First-principles data

Ag2HgGeTe2Se2 (C2), start: r²SCAN, carriers: holes | G₀W₀@r2SCAN, with spin-orbit coupling where it matters, averaged at 300 K, over all directions | avg. mh* at the G0W0 level 0.507 m0
monoclinic ordered In0.25Al0.75N (Cm, No. 8), start: r²SCAN, carriers: holes | G₀W₀@r2SCAN, with spin-orbit coupling where it matters, averaged at 300 K, over all directions | avg. mh* at the G0W0 level 1.30 m0
aluminum arsenide | G₀W₀@r2SCAN, with spin-orbit coupling where it matters, averaged at 300 K, over all directions | avg. mh* at the G0W0 level 0.583 m0
calcite lutetium borate (R-3c, No. 167) | G₀W₀@r2SCAN, with spin-orbit coupling where it matters, averaged at 300 K, over all directions | avg. mh* at the G0W0 level 1.73 m0
indium phosphide | G₀W₀@r2SCAN, with spin-orbit coupling where it matters, averaged at 300 K, over all directions | avg. mh* at the G0W0 level 0.542 m0 [experiment: hole mass 0.4 m_e (averaged)]
cubic Sn3Cd2O8 (P4332, No. 212) | G₀W₀@r2SCAN, with spin-orbit coupling where it matters, averaged at 300 K, over all directions | avg. mh* at the G0W0 level 7.04 m0
AgZnInSe3 (C2221), start: r²SCAN, carriers: holes | G₀W₀@r2SCAN, with spin-orbit coupling where it matters, averaged at 300 K, over all directions | avg. mh* at the G0W0 level 0.595 m0
tetragonal strontium hafnate (I4/mcm, No. 140) | G₀W₀@r2SCAN, with spin-orbit coupling where it matters, averaged at 300 K, over all directions | avg. mh* at the G0W0 level 1.97 m0
orthorhombic GaInSeS2 (Cmc21, No. 36), start: r²SCAN, carriers: holes | G₀W₀@r2SCAN, with spin-orbit coupling where it matters, averaged at 300 K, over all directions | avg. mh* at the G0W0 level 0.96 m0
CaSn2O5 (Cmcm) | G₀W₀@r2SCAN, with spin-orbit coupling where it matters, averaged at 300 K, over all directions | avg. mh* at the G0W0 level 3.38 m0
K2HfO3 (P63/mcm) | G₀W₀@r2SCAN, with spin-orbit coupling where it matters, averaged at 300 K, over all directions | avg. mh* at the G0W0 level 2.47 m0
magnesium oxide | G₀W₀@r2SCAN, with spin-orbit coupling where it matters, averaged at 300 K, over all directions | avg. mh* at the G0W0 level 2.26 m0
tetragonal ordered Cd0.5Zn0.5Te (I-42d, No. 122) | G₀W₀@r2SCAN, with spin-orbit coupling where it matters, averaged at 300 K, over all directions | avg. mh* at the G0W0 level 0.49 m0
GaAl3N4 (Pm) | G₀W₀@r2SCAN, with spin-orbit coupling where it matters, averaged at 300 K, over all directions | avg. mh* at the G0W0 level 1.71 m0
tetragonal Ga2ZnGeN4 (I-42m, No. 121) | G₀W₀@r2SCAN, with spin-orbit coupling where it matters, averaged at 300 K, over all directions | avg. mh* at the G0W0 level 0.91 m0
AgIn2AsTe2 (I-4m2) | G₀W₀@r2SCAN, with spin-orbit coupling where it matters, averaged at 300 K, over all directions | avg. mh* at the G0W0 level 0.382 m0